Computed values

Calculations on the reaction CH3CH2CH2CH* → CH3CH2CH2C* + H* on Si-terminated NbSi2(10-12) with optB88-vdW//rev-vdW-DF2 (remark: not checked against measurements) yield a reaction energy at infinite separation of the adsorbed species of -0.20 eV.
Calculations on the Langmuir–Hinshelwood reaction of H₂O* with O* giving 2 OH* on Al/Sc-terminated Al₃Sc(111) with rev-vdW-DF2 (remark: not checked against measurements) yield a reaction energy at infinite separation of the adsorbed species of -0.07 eV.
With r²SCAN+rVV10//rev-vdW-DF2, we obtain for SiFI₃(ads) → SiI₃(ads) + F(ads) on Si-terminated IrSi(011) (axes b < a < c) (remark: not checked against measurements) a reaction energy at infinite separation of the adsorbed species of -1.94 eV.
Calculations on the reaction IrCl3* + SiH3* → IrCl2* + SiH3Cl* on Ir(111) with r²SCAN+rVV10//rev-vdW-DF2 (remark: this method puts whole depositions too far uphill; a bond is so stretched that an adsorbate may be little more than its pieces) yield a reaction energy at infinite separation of the adsorbed species of 0.71 eV.
With r²SCAN+rVV10//rev-vdW-DF2, we obtain for the reaction Ru(dmbd)(CO)* → Ru(CO)* + dmbd* on Ru/Si-terminated CsCl-type RuSi(110) (dmbd: 2,3-dimethylbutadiene) (remark: this method puts whole depositions too far uphill) a reaction energy at infinite separation of the adsorbed species of 1.05 eV.
With rev-vdW-DF2//r²SCAN+rVV10, we obtain for the etch step (*Si)SiCl3 → *SiCl + SiCl2(g) (SiCl2 leaving; once the site has reacted with 2 HCl) on Si(100)-(2×1):H with one H on each dimer atom (surface unit cell of 1.18 nm²) (remark: r2SCAN+rVV10 missed its lab check on desorption) a ΔE_rxn (to separated products) of 1.60 eV and an E_des of the gaseous product of 0.37 eV.
Calculations on the reaction Br* + H* → HBr(g) (recombinative desorption) at two bonded surface atoms (Ge-Br and Ge-H) on Ge(110) surface with all other surface sites capped by H (surface cell area 1.36 nm²) with RPBE//r²SCAN+rVV10 (remark: not checked against measurements) yield a reaction energy with products at infinite separation of 1.46 eV, a reaction energy to the adsorbed products, before desorption of 1.59 eV and a product desorption energy of -0.13 eV.
Calculations on the dissociation step *CNH₂ → *NH₂ + *C on the Al-terminated (110) facet of Al₃Ta with r²SCAN+rVV10//rev-vdW-DF2 (remark: not checked against measurements) yield a reaction energy at infinite separation of the adsorbed species of -0.70 eV.
With r²SCAN+rVV10, we obtain for the reaction MoOCl4 → MoOCl3* + Cl* at a full inhibitor layer of butanal (bound by butanal → C4H7O* + ½ H2; 5.6 per nm²), less one molecule per cell, on bare TiN(100) (1.78 nm² cell) (remark: not checked against measurements; other bonds change too) a ΔEr for forming the adsorbed products from the non-interacting reactants of -3.08 eV.
Calculations on the reaction Ni(dmap)2* → Ni(CH3N(CH2)CH2CH(CH3)O)(dmap)* + H* on Ni(111) (dmap: 1-dimethylamino-2-propoxide) with rev-vdW-DF2 (remark: this method puts whole depositions too far uphill) yield a reaction energy at infinite separation of the adsorbed species of -0.37 eV.
With r²SCAN+rVV10, we obtain for the reaction Hf(NEtMe)4 → C12H31HfN4* + H* (by C-H scission; Hf(NEtMe)4 = tetrakis(ethylmethylamido)hafnium) at a full inhibitor layer of trimethoxy(propyl)silane (bound by Si(nPr)(OMe)3 → SiC6H15O3* + ½ H2; 1.9 per nm²) on bare Ru(0001) (1.57 nm² cell) (remark: not checked against measurements; the inhibitors move aside, over an unknown barrier) a ΔEr for forming the adsorbed products from the non-interacting reactants of -0.62 eV.
Calculations on the reaction OH* + EtOH → OEt* + H2O (EtOH = ethanol) on wurtzite CoO(0001) with 5.7 bridging OH per nm² (a model of cobalt's native oxide) (1.40 nm² cell) with rev-vdW-DF2//r²SCAN+rVV10 (remark: not checked against measurements; this method nearly closes the oxide's gap) yield a ΔEr for forming the adsorbed products from the non-interacting reactants of -1.27 eV, a ΔE_rxn (separated reactants → separated products) of 0.08 eV, an E(separated products) − E(separated reactants), with the surface annealed of -0.14 eV and a by-product desorption energy of 1.35 eV.